At the PBE+U level, Ni7O8 (Fm-3m) shows an E_f of -1.09 eV/atom.